Calculated properties

Bi1 Sc4 Te3 (space group #139)
functional: r²SCAN+rVV10
ΔH$_{f}$: -1.19 eV atom⁻¹

Ag1 Cl4 Co1 Tl1 (space group #82)
functional: r²SCAN+U+rVV10
ΔH$_{f}$: -0.88 eV atom⁻¹

N3 W1 Yb1 (space group #15)
functional: r2SCAN meta-GGA
ΔH$_{f}$: -1.01 eV atom⁻¹

O6 Sr2 W1 Y1 (space group #14)
functional: r²SCAN+U
ΔH$_{f}$: -3.15 eV atom⁻¹

Ga4 Ir1 Mg1 (space group #12)
functional: r2SCAN meta-GGA
ΔH$_{f}$: -0.28 eV atom⁻¹

Ni1 Sc3 Si2 (space group #62)
functional: r2SCAN meta-GGA
ΔH$_{f}$: -0.80 eV atom⁻¹

F5 Gd1 Ra1 (space group #15)
functional: r2SCAN meta-GGA
ΔH$_{f}$: -4.29 eV atom⁻¹

β-DyAl$_{3}$ (space group #166)
functional: r2SCAN meta-GGA
ΔH$_{f}$: -0.47 eV atom⁻¹

Hf1 Ni1 Rh1 Zr1 (space group #216)
functional: r2SCAN meta-GGA
ΔH$_{f}$: -0.58 eV atom⁻¹

Cl6 Gd1 In1 (space group #5)
functional: r²SCAN+rVV10
ΔH$_{f}$: -2.03 eV atom⁻¹

HoAuGe (space group P63mc)
functional: r2SCAN meta-GGA
ΔH$_{f}$: -0.92 eV atom⁻¹

Mn (space group #213)
functional: r2SCAN meta-GGA
ΔH$_{f}$: 0.02 eV atom⁻¹
lab value: formation enthalpy = 2 kJ/mol (β, 298 K)

Cl1 Eu1 Hf1 O3 (space group #12)
functional: r2SCAN meta-GGA
ΔH$_{f}$: -3.32 eV atom⁻¹

Nb1 Zr1 (space group #129)
functional: r2SCAN meta-GGA
ΔH$_{f}$: 0.06 eV atom⁻¹

C$_{14}$H$_{15}$N$_{5}$O$_{4}$ (space group #2)
functional: r²SCAN+rVV10
ΔH$_{f}$: -0.14 eV atom⁻¹

K1 O2 Pa1 S1 (space group #99)
functional: r2SCAN meta-GGA
ΔH$_{f}$: -2.87 eV atom⁻¹